First-principles data

Within HSE06 hybrid DFT, a Mn$_{Al}$ center in ordered AlSb$_{0.75}$As$_{0.25}$ [P$\bar{4}$3m] (an ordered alloy) is found to have a distance between Mn and its nearest neighbor As in the 0 charge state of 2.52 angstrom, a displacement of Mn from the lattice site in charge state 0 of 0.15 angstrom, a distance between Mn and its nearest neighbor As in the -1 charge state of 2.55 angstrom and a displacement of Mn from the lattice site in charge state -1 of 0.10 angstrom.